Within HSE06 hybrid DFT, Pt1 Se1 Te1 (#12) is found to have a DOS within ~0.4 eV of EF of 0.257 states/eV per atom.
Within N12, a Cu atom occupying a Zn lattice site (site 2 of 2) in Bi1 Pd12 Zn3 (#123) (1 in 6) is found to have a DOS within ~0.4 eV of EF of 0.785 states/eV per atom.
Within GGA-PBEsol, As substituting for Nb in Nb3S4 (P63/m) (1 in 12) is found to have a DOS within ~0.4 eV of EF of 0.415 states/eV per atom.
Within HSE06 hybrid DFT, a Bi atom occupying a Sn lattice site (site 1 of 2) in ordered Sn0.2Ge0.8 (#8) (1 in 6) is found to have a DOS within ~0.4 eV of EF of 0.151 states/eV per atom.
A neutral Fe monovacancy in Fe1 Ir6 Pt1 (#123) (32-atom cell) was studied in r2SCAN meta-GGA, where its DOS within ~0.4 eV of EF equals 1.098 states/eV per atom, its spin polarization P close to the Fermi level equals 10.25 % and its largest single-site spin moment (m_max) equals 3.210 μ_B.
Pd1 Ta1 (#129) was studied in rMS-RPBEl, where its DOS within ~0.4 eV of EF equals 0.574 states/eV per atom.
A Li atom occupying a Cu lattice site in Cu6 Ta1 Ti2 (#191) (8.33% Li) was studied in r2SCAN meta-GGA, where its DOS within ~0.4 eV of EF equals 0.533 states/eV per atom.
A neutral As vacancy (site 3 of 4) in Te3As4 (C2/m) (42-atom cell) was studied in MS0, where its DOS within ~0.4 eV of EF equals 0.278 states/eV per atom.